First-principles data

palladium, -2% biaxial strain in the (001) plane by DFT (PBE) -> (ρλ)_ab 4.115 10⁻¹⁶ Ω m², ρλ along the c-axis 4.171 10⁻¹⁶ Ω m², energy relative to the unstrained structure 5.362 meV atom⁻¹, average of the two in-plane principal stresses (tension taken as positive) -2.869 GPa
β-tin Si (I41/amd) by DFT (PBEsol) -> (ρλ)_ab 6.112 10⁻¹⁶ Ω m², ρλ along the c-axis 6.053 10⁻¹⁶ Ω m²